| crystal | symmetry | system | functional | result |
|---|---|---|---|---|
| InAgCu$_2$Sn$_8$ | I4/mmm, No. 139 | - | MACE-MPA-0 (machine-learned potential) | lowest optical-branch frequency at the BZ center (negative for an imaginary mode) 26.37 cm-1 |
| SrCuSeF | P4/nmm | +2% uniaxial strain along [110], other dimensions held | r²SCAN | lowest optical-branch frequency at the BZ center (negative for an imaginary mode) 31.79 cm-1 |
| Cd4Zn3Te7 | R3m | - | PET-OMat-S (machine-learned potential) | lowest optical-branch frequency at the BZ center (negative for an imaginary mode) 18.03 cm-1; mean phonon thermal conductivity κ$_{ph}$ at a temperature of 300 K 3.377 W/m·K; lattice thermal conductivity κ$_⊥$ (normal to c) at 300 K 3.482 W/m·K; lattice thermal conductivity κ$_L$ along c at 300 K 3.165 W/m·K; average lattice thermal conductivity of the isotopically pure crystal at 300 K 3.425 W/m·K |
| AlB$_3$N$_4$ | P$\bar{4}$m2, No. 115 | - | r²SCAN | lowest optical-branch frequency at the BZ center (negative for an imaginary mode) 295.8 cm-1; mean phonon thermal conductivity κ$_{ph}$ at a temperature of 300 K 227.8 W/m·K; lattice thermal conductivity κ$_⊥$ (normal to c) at 300 K 265.7 W/m·K; lattice thermal conductivity κ$_L$ along c at 300 K 152.0 W/m·K; average lattice thermal conductivity of the isotopically pure crystal at 300 K 255.6 W/m·K |